{"compound": "amorphous InGaZnO4 of low density (5.24 g/cm³)", "system": "In atom (bonded to 5 O at 2.04 to 2.38 Å), defect-free, quenched sample 8", "method": "r²SCAN", "remark": "such values missed their lab check, which had only other elements; a learned potential made the glass", "¹¹⁵In NMR quadrupolar coupling parameter C_Q [MHz]": -161, "asymmetry parameter of the nuclear quadrupole interaction": 0.41}
{"compound": "α-quartz SiO2", "space_group": "P3221", "system": "vanadium (V, which isn't a vacancy) on Si's site, in its lowest form at each charge", "method": "r²SCAN", "remark": "not checked against measurements", "(+/0) defect level above the top of the valence band [eV]": 2.50, "∂(ε(+1/0) − E_VBM)/∂P [meV/GPa]": 36, "pressure coefficient of the depth of the (+1/0) charge transition level below the conduction band edge [meV/GPa]": 57}
{"compound": "Ru(0001) with an adatom", "system": "reaction Ru(acac)* + Hacac(g) → Ru(acac)2* + 0.5 H2(g) at the added Ru atom (originally bonded to 3 Ru), 1.57 nm² cell", "method": "rev-vdW-DF2//r2SCAN+rVV10", "remark": "not checked against measurements; its electronic state is in doubt", "reaction energy of the ligand uptake step [eV]": -1.73}
{"compound": "antipolar Pbca HfO2 (100) slab in vacuum (4 cation layers)", "system": "indices based on a 10.0 × 5.2 × 5.0 Å unit cell, bare surfaces", "method": "HSE06 on r2SCAN+rVV10 geometries", "remark": "not checked against measurements", "E(parent bulk) − E(monoclinic P21/c bulk) [meV per cation]": 57.8}